crystal & space group & system & functional & extinction ratio of the wire-grid polarizer at 193 nm [dB] & transmittance of the wire-grid polarizer at 193 nm [%] \\
\hline
rhombohedral Bi$_{10}$Te$_3$ & R$\bar{3}$m, #166 & - & Meep, on r²SCAN & 7.4 & 20 \\
3R-CuGaO$_2$ & - & - & Meep, on r²SCAN with the gap of HSE06 & 17.3 & 26 \\
orthorhombic Th$_3$SiBi$_2$ & Fddd, #70 & gap: HSE06, wavelength: 193, period: 100, width: 30, height: 150 & Meep, on r²SCAN & 15.5 & 34 \\
K3Ni2O4 & Cmcm & - & Meep, on r²SCAN+U with the gap of HSE06 & 20.2 & 32 \\
tetragonal MgCrSi$_4$O$_{10}$ & P4/ncc, #130 & - & Meep, on r²SCAN+U with the gap of HSE06 & 2.0 & 84 \\